Calculated properties

Task: estimate the r²SCAN result for the (001) face of Pb₂NbO₂(SeO₃)₂Cl (No. 4) (outermost layer Cl, subsurface Pb and O).
Answer: E − E_VBM of occupied surface states 0.49 eV and mean tensile surface stress (τ11 + τ22)/2 0.0 N/m

Q: What does r²SCAN give for the (001) face of alpha-potassium erbium tungstate (outermost layer O, subsurface O, O and O) (remark: 4f levels left out)?
A: The E − E_VBM of occupied surface states is 0.45 eV and the mean tensile surface stress (τ11 + τ22)/2 is 1.5 N/m.

Q: What does r2SCAN+U give for the (101̄7) face of Ba₂La₂NiTe₂O₁₂ (No. 148) (outermost layer O, subsurface O, half a layer of Ni, BaLa, TeO, O and O)?
A: The E − E_VBM of occupied surface states is 0.17 eV, the onset of empty surface states below the bulk CB edge is 0.68 eV and the mean tensile surface stress (τ11 + τ22)/2 is 0.7 N/m.

Q: What does r2SCAN+U give for the (101̄1) face of Mn₂TiO₆ (No. 162) (outermost layer O, subsurface O and Mn)?
A: The E − E_VBM of occupied surface states is 0.25 eV, the onset of empty surface states below the bulk CB edge is 0.12 eV and the mean tensile surface stress (τ11 + τ22)/2 is 1.0 N/m.

Q: What does r2SCAN+rVV10 give for the (11̄2) face of Ge₄Se₃S (No. 2) (outermost layer SeS, subsurface 2 Se and 4 Ge)?
A: The E − E_VBM of occupied surface states is 0.12 eV and the mean tensile surface stress (τ11 + τ22)/2 is 0.2 N/m.

Q: What does r²SCAN give for the (210) face of B1 barium oxide (outermost layer half a layer of BaO, subsurface BaO)?
A: The E − E_VBM of occupied surface states is 0.20 eV and the mean tensile surface stress (τ11 + τ22)/2 is 0.8 N/m.

Task: estimate the r²SCAN result for the (01-12) surface of BaZr4(PO4)6 (R-3) (ending in P over O).
Answer: E − E_VBM of occupied surface states 0.21 eV, onset of empty surface states below the bulk CB edge 0.27 eV and mean tensile surface stress (τ11 + τ22)/2 1.3 N/m

Q: What does r2SCAN+rVV10 give for the (101̄2) face of SrMg₂As₂ (No. 164) (outermost layer As, subsurface Mg)?
A: The E − E_VBM of occupied surface states is 0.15 eV and the mean tensile surface stress (τ11 + τ22)/2 is 0.1 N/m.

Task: estimate the r²SCAN result for the (110) face of zircon-type thulium vanadate (outermost layer 2 O, subsurface TmV) (remark: 4f levels left out).
Answer: E − E_VBM of occupied surface states 0.35 eV and mean tensile surface stress (τ11 + τ22)/2 1.9 N/m

Task: estimate the r2SCAN+rVV10 result for the (001) face of K₃Ta₂S₁₁ (No. 15) (outermost layer KS (out of KS₂), subsurface S (out of KS₂), K, 2 S, KS, Ta₂S₂, 2 S, 4 S, 2 S, Ta₂S₂, KS, 2 S, K, KS₂, KS₂ and K).
Answer: E − E_VBM of occupied surface states 0.10 eV and mean tensile surface stress (τ11 + τ22)/2 0.1 N/m

Q: What does r²SCAN give for the (001) face of Ba₅B₄O₁₀F₂ (No. 15) (outermost layer 2 O, subsurface B and O)?
A: The E − E_VBM of occupied surface states is 0.47 eV, the onset of empty surface states below the bulk CB edge is 0.65 eV and the mean tensile surface stress (τ11 + τ22)/2 is -0.3 N/m.

Task: estimate the r²SCAN result for the (102) face of InTa₃O₉ (No. 11) (outermost layer 2 O, subsurface O).
Answer: E − E_VBM of occupied surface states 0.59 eV, onset of empty surface states below the bulk CB edge 0.27 eV and mean tensile surface stress (τ11 + τ22)/2 0.9 N/m

Q: What does r²SCAN give for the (100) face of Zn₄P₆ON₁₂ (No. 217) (outermost layer half a layer of P, subsurface 2 Zn)?
A: The E − E_VBM of occupied surface states is 1.18 eV, the onset of empty surface states below the bulk CB edge is 1.43 eV and the mean tensile surface stress (τ11 + τ22)/2 is 3.9 N/m.

Q: What does r2SCAN+rVV10 give for the (110) face of Cd(NH₃)₂B₆O₁₀N₂H₆ (No. 43) (outermost layer H (out of NH₄B₂O₂), subsurface half a layer of O, B, NH₃B₂O₂ (out of NH₄B₂O₂) and H₂O₂)?
A: The E − E_VBM of occupied surface states is 1.23 eV and the mean tensile surface stress (τ11 + τ22)/2 is 0.3 N/m.

Q: What does r2SCAN+U give for the (101̄1) face of MgCrF₆ (No. 148) (outermost layer half a layer of Mg, subsurface F)?
A: The E − E_VBM of occupied surface states is 0.46 eV and the mean tensile surface stress (τ11 + τ22)/2 is -0.7 N/m.

Q: What does r2SCAN+rVV10 give for the (010) face of Sr₄Te₃Se (No. 13) (outermost layer Sr₂TeSe, subsurface Sr₂Te₂)?
A: The E − E_VBM of occupied surface states is 0.24 eV and the mean tensile surface stress (τ11 + τ22)/2 is 0.5 N/m.